Computed values

We ran r²SCAN+rVV10 on VN(100) [Fm-3m] on top of Ta<sub>2</sub>B(001) [I4/mcm] and found that its work of separation is 4.17 J/m2, its minimum interfacial distance is 2.10 Å and its contact potential difference V<sub>CPD</sub> is -1.23 eV.

When RbLaNb2O7 (P4/mmm) is calculated with r²SCAN, the minimum matching area on GaN(0001) within 2% lattice mismatch is 123 Å² and the in-plane strain for the best simple epitaxial match to (0001)-oriented GaN is 18.0 %.